Crystal  Space group  Method  Result
Cs2KBi2Br9  P-3m1  r2SCAN+rVV10  Cs 5p PDOS per atom integrated over occupied states 6.0; occupied Cs 5p band center relative to the valence band maximum -7.11 eV; K 3p PDOS per atom integrated over occupied states 6.0; occupied K 3p band center relative to the valence band maximum -13.23 eV; Bi 6s PDOS per atom integrated over occupied states 2.0; occupied Bi 6s band center relative to the valence band maximum -9.48 eV
KGaSiO₄  P31c  r²SCAN  Si 3p PDOS per atom integrated over occupied states 0.9; occupied Si 3p band center relative to the valence band maximum -3.60 eV; O 2p PDOS per atom integrated over occupied states 5.1; occupied O 2p band center relative to the valence band maximum -2.10 eV
Y₃Ga  Immm  r²SCAN  Y 4d PDOS per atom integrated over occupied states 2.0; barycentre of the filled part of the Y 4d band referenced to the Fermi energy -1.19 eV; Ga 4s PDOS per atom integrated over occupied states 1.2; barycentre of the filled part of the Ga 4s band referenced to the Fermi energy -6.29 eV; Ga 4p PDOS per atom integrated over occupied states 2.4; barycentre of the filled part of the Ga 4p band referenced to the Fermi energy -1.83 eV
Ca₃Co₂Ga₇  Cmmm  r²SCAN  Co 3d PDOS per atom integrated over occupied states 8.0; barycentre of the filled part of the Co 3d band referenced to the Fermi energy -2.17 eV; Ga 4s PDOS per atom integrated over occupied states 1.3; barycentre of the filled part of the Ga 4s band referenced to the Fermi energy -6.39 eV; Ga 4p PDOS per atom integrated over occupied states 2.4; barycentre of the filled part of the Ga 4p band referenced to the Fermi energy -2.87 eV
WCr₄Ir  F4̄3m  r²SCAN  W 5d PDOS per atom integrated over occupied states 5.0; barycentre of the filled part of the W 5d band referenced to the Fermi energy -2.68 eV; Cr 3d PDOS per atom integrated over occupied states 5.2; barycentre of the filled part of the Cr 3d band referenced to the Fermi energy -2.37 eV; Ir 5d PDOS per atom integrated over occupied states 7.8; barycentre of the filled part of the Ir 5d band referenced to the Fermi energy -3.62 eV
CrZr₃Se₈  R3̄m  r2SCAN+rVV10  Cr 3d PDOS per atom integrated over occupied states 4.7; barycentre of the filled part of the Cr 3d band referenced to the Fermi energy -1.84 eV; Zr 4d PDOS per atom integrated over occupied states 2.7; Se 4p PDOS per atom integrated over occupied states 4.5; barycentre of the filled part of the Se 4p band referenced to the Fermi energy -2.23 eV
Au₈In₂Si  Cm  r²SCAN  Au 5d PDOS per atom integrated over occupied states 9.7; barycentre of the filled part of the Au 5d band referenced to the Fermi energy -4.76 eV; In 5s PDOS per atom integrated over occupied states 1.4; barycentre of the filled part of the In 5s band referenced to the Fermi energy -5.67 eV; In 5p PDOS per atom integrated over occupied states 2.3; barycentre of the filled part of the In 5p band referenced to the Fermi energy -3.97 eV
Sc₃Mn₄Ge₄  Immm  r²SCAN  Ge 4p PDOS per atom integrated over occupied states 3.5; barycentre of the filled part of the Ge 4p band referenced to the Fermi energy -3.14 eV
LuAgTe2  P-421m  r2SCAN+rVV10  Ag 4d PDOS per atom integrated over occupied states 9.9; occupied Ag 4d band center relative to the valence band maximum -4.25 eV; Lu 5d PDOS per atom integrated over occupied states 2.0; Lu 4f PDOS per atom integrated over occupied states 14; occupied Lu 4f band center relative to the valence band maximum -5.57 eV; Te 5s PDOS per atom integrated over occupied states 1.7
InAlO₃  P6₃/mmc  r²SCAN  In 5s PDOS per atom integrated over occupied states 0.5; occupied In 5s band center relative to the valence band maximum -4.96 eV; In 5p PDOS per atom integrated over occupied states 0.7; occupied In 5p band center relative to the valence band maximum -3.28 eV; Al 3p PDOS per atom integrated over occupied states 0.7; occupied Al 3p band center relative to the valence band maximum -3.91 eV
Zn8Ga6Al  R-3  r²SCAN  Al 3p PDOS per atom integrated over occupied states 3.3; barycentre of the filled part of the Al 3p band referenced to the Fermi energy -3.33 eV
Ca₂AuGa₅  Cmcm  r²SCAN  Au 5d PDOS per atom integrated over occupied states 9.7; barycentre of the filled part of the Au 5d band referenced to the Fermi energy -5.03 eV; Ga 4s PDOS per atom integrated over occupied states 1.2; barycentre of the filled part of the Ga 4s band referenced to the Fermi energy -6.48 eV; Ga 4p PDOS per atom integrated over occupied states 2.4; barycentre of the filled part of the Ga 4p band referenced to the Fermi energy -3.42 eV